Computed values

amorphous Ga-Zn oxide (Ga:Zn = 1:2), Zn atom (bonded to 3 O; to 4 O without the defect; 1.85 Å from the defect) at an O vacancy (charge +2; the missing O was bonded to 3 Zn; nearest metals Zn at 1.8 Å, Zn at 1.9 Å, Ga at 3.0 Å, Ga at 3.1 Å and Ga at 3.2 Å) by HSE06 on r2SCAN geometries (remark: such values missed their lab check; a learned potential made the glass; includes a lasting rearrangement of the glass) -> ⁶⁷Zn quadrupole coupling C_Q (eQV_zz/h) 47.2 MHz